First-principles data

BiSBr, sheet, +1.5% biaxial strain in its plane / PET-OMat-S (machine-learned potential) / minimum optical phonon frequency ω$_{min}$ at the Γ point (imaginary modes negative): -46.97 cm⁻¹